First-principles data

[sX-LDA] (0 1 0)-oriented IrPTe surface (space group Pmn2_1), 14.7 Å film (remark: doubtful: it includes the strain energy of another functional's geometry): surface energy γ = 1.4 J/m2
[optPBE-vdW] (11-20)-oriented Ni2CoMo2Si4 surface (space group P-3m1), 7.5 Å film (remark: doubtful: it includes the strain energy of another functional's geometry): surface energy γ = 1.8 J/m2
[MACE-MPA-0 (machine-learned potential)] (10-10)-oriented Ga2Cu3Sc surface (space group P6_3/mmc), 3.6 Å film: surface energy γ = 1.2 J/m2
[PBEsol] (11-20)-oriented Pd3Co3Fe2 surface (space group P3m1), 6.6 Å film: surface energy γ = 2.2 J/m2
[LDA] (1 1 0)-oriented ZnRhScMg surface (space group F-43m), 4.5 Å film (remark: doubtful: it includes the strain energy of another functional's geometry): surface energy γ = 1.5 J/m2
[r²SCAN+rVV10] V5MnRu4 (space group P4/mmm), (110) surface, 8.3 Å film (remark: doubtful: it includes the strain energy of another functional's geometry): surface energy γ = 3.0 J/m2
[SCAN+rVV10] (0 0 1)-oriented NbK2Cl2Br4 surface (space group C2/m), 11.8 Å film (remark: doubtful: it includes the strain energy of another functional's geometry): surface energy γ = 0.1 J/m2
[r2SCAN] SrY4In5 (space group P4/mmm), (110) surface, 5.3 Å film: surface energy γ = 0.8 J/m2
[HISS] (0 0 1)-oriented VTi surface (space group P4/nmm), 19.3 Å film (remark: doubtful: it includes the strain energy of another functional's geometry): surface energy γ = 1.6 J/m2
[WC] (1 0 0)-oriented AlFeLa2O6 surface (space group I4/m), 8.1 Å film (remark: not the ground state; doubtful: it includes the strain energy of another functional's geometry): surface energy γ = 1.2 J/m2
[LDA] ScNiSn (space group Pnma), (100) surface, 6.6 Å film (remark: doubtful: it includes the strain energy of another functional's geometry): surface energy γ = 1.9 J/m2
[r2SCAN] (1 0 0)-oriented Zr3Hf2YN6 surface (space group C2/m), 6.9 Å film: surface energy γ = 1.7 J/m2
[HISS] (0 0 1)-oriented YGeBi surface (space group Cmcm), 12.4 Å film (remark: doubtful: it includes the strain energy of another functional's geometry): surface energy γ = 0.7 J/m2
[PBEsol] (0 1 0)-oriented Cd2OS surface (space group Cm), 7.7 Å film: surface energy γ = 0.5 J/m2
[GAM] (1 0 0)-oriented In5Cu surface (space group I4/mcm), 10.4 Å film (remark: doubtful: it includes the strain energy of another functional's geometry): surface energy γ = 0.4 J/m2
[r2SCAN] (0 0 1)-oriented VZrGe surface (space group I4/mmm), 21.6 Å film: surface energy γ = 1.8 J/m2
[PBEsol] (1 0 0)-oriented CuAgLaGe2 surface (space group I-4m2), 8.5 Å film: surface energy γ = 1.3 J/m2
[SG4] YAuO2 (space group R-3m), (10-10) surface, 10.2 Å film (remark: doubtful: it includes the strain energy of another functional's geometry): surface energy γ = 1.7 J/m2
[r2SCAN] (0 1 0)-oriented BiSnCuTe3 surface (space group P2_1/m), 8.5 Å film: surface energy γ = 0.2 J/m2
[optB86b-vdW] (0 0 1)-oriented SnFrTe3 surface (space group P-1), 7.1 Å film (remark: doubtful: it includes the strain energy of another functional's geometry): surface energy γ = 0.3 J/m2
[optB88-vdW] (11-20)-oriented Ga2InN2As surface (space group P3m1), 5.3 Å film (remark: doubtful: it includes the strain energy of another functional's geometry): surface energy γ = 0.9 J/m2
[r2SCAN] (0001)-oriented Ta surface (space group P6_3/mmc), 9.3 Å film: surface energy γ = 3.6 J/m2; vs measured: Ta (bcc, Im-3m): mean surface energy 2.8 J/m²
[HSE06] Zr2Ti2C3 (space group C2/m), (010) surface, 4.8 Å film (remark: doubtful: it includes the strain energy of another functional's geometry): surface energy γ = 3.1 J/m2
[PBEsol] (11-20)-oriented ZnNiLa2O6 surface (space group R-3), 8.2 Å film: surface energy γ = 1.2 J/m2